First-principles data

gaseous Mn(NH2)(CO)3 (name: amidotricarbonylmanganese) was studied in PBE0-D3(BJ)//ωB97X-D3(BJ), where its electronic energy of the triplet relative to the singlet equals 0.35 eV.